Calculated properties

1. chalcopyrite LiGaTe2: HSE06 lattice thermal conductivity (LTC) along the highest-LTC direction, HSE06-BTE, 300 K 8.44 W/m-K, relative increase in HSE06 κph at T = 300 K with all elements monoisotopic 3.3 %
2. Pb4SnTeS4 (space group R3m): HSE06+D3 total magnetic moment per atom 0.00 μ_B/atom